Simulation summary

an unsupported 2-cation-layer Hf0.5Zr0.5O2 (001) slab cleaved from the tetragonal P42/nmc phase (indices defined for lattice constants 3.6, 3.6, 5.2 Å, hafnium and zirconium occupying alternate planes, double-sided adsorption with 2 H2O per side in a 26 Å² cell) was studied in one-shot HSE06 on r²SCAN+rVV10 orbitals and geometries (remark: not checked against measurements; the film left that phase as it relaxed, and what it became depends on the search), where its excess energy per surface area (mean of both faces, relative to the crystal and free H2O at 0 K) equals -0.070 J/m² and its energy relative to the bulk monoclinic (P21/c) phase and free H2O at 0 K equals 69.3 meV per cation. a free-standing (111) film of 5 cation layers cut from non-polar orthorhombic (Pbcn) HfO2 (indexed on a 4.9 × 5.7 × 5.2 Å cell, at -1.5% biaxial strain, bare) was studied in LDA on r²SCAN+rVV10 geometries (remark: not checked against measurements; the film left that phase as it relaxed, and what it became depends on the search), where its excess energy per surface area (mean of both faces, relative to the equally strained crystal) equals 1.097 J/m², its energy relative to the bulk monoclinic (P21/c) phase without strain equals 504.5 meV per cation and its magnitude of the difference between its faces' vacuum levels equals 0.00 eV.